| formula | space group | case | theory | remark | V/N [A^3/atom] |
|---|---|---|---|---|---|
| tetragonal MgLaCu | P4/nmm | - | optB88-vdW | - | 23.6 |
| monoclinic AgTeO₃ | P2₁/m | - | HSEsol | - | 13.4 |
| rhombohedral Ta₄W | R3̄m | uniaxially strained by -3% along [112̄0] | SOGGA | - | 17.0 |
| tetragonal CsLiMnTe₂ | I4̄m2 | -1.6% isotropic strain within the (001) plane | HSEsol | not the ground state | 31.3 |